Computed values

BaV2As2O11 [R-3m] by r²SCAN+D3(BJ) (remark: doubtful) → average electronic part of the relative permittivity 6.104, isotropically averaged refractive index n(λ → ∞) 2.471
ordered CsK0.25Rb0.75Te [P-43m] by r2SCAN → average electronic part of the relative permittivity 3.256, isotropically averaged refractive index n(λ → ∞) 1.804, signed birefringence (nε − nω) 0.000